## baddeleyite-type hafnium oxide, Na-on-Hf substitution (Na_Hf), total spin moment of 1 μB in the -2 charge state and 0 μB in the -3 charge state
DD-r2SCAN results
remark: one charge is never the lowest (negative U); the host also self-traps holes; such values missed their lab check
vertical optical emission energy, defect to valence band, charge -3 before capture: 0.59 eV
vertical valence-band-to-defect transition energy, initial charge -2: 3.56 eV

## silicon-I, substitutional Y atom (Y_Si), total spin moment of 0 μB in the +1 charge state and 1 μB in the 0 charge state
HISS results
remark: such values missed their lab check
vertical emission energy for radiative capture of an electron by the defect in charge state +1: 0.91 eV
vertical valence-band-to-defect transition energy, initial charge +1: 0.51 eV

## β-silicon nitride, H interstitial (Hᵢ), M_tot = 1 μ_B at q = 0, M_tot = 0 μ_B at q = -1, metastable state at q = -1
HISS results
remark: one charge is never the lowest (negative U); such values missed their lab check
vertical emission energy for radiative capture of an electron by the defect in charge state 0: 1.60 eV
vertical defect-to-conduction-band transition energy, initial charge -1: 5.58 eV
vertical optical emission energy, defect to valence band, charge -1 before capture: 1.04 eV
vertical valence-band-to-defect transition energy, initial charge 0: 5.02 eV

## alpha-quartz SiO2 [P3221], Y on Si's site, net spin 1 μB at charge 0 and 0 μB at charge -1
r²SCAN results
remark: it has rearranged away from the named sites; such energies were too low in their lab check
vertical emission energy for radiative capture of an electron by the defect in charge state 0: 5.06 eV
vertical defect-to-conduction-band transition energy, initial charge -1: 6.23 eV
vertical optical emission energy, defect to valence band, charge -1 before capture: 0.38 eV
vertical valence-band-to-defect transition energy, initial charge 0: 1.54 eV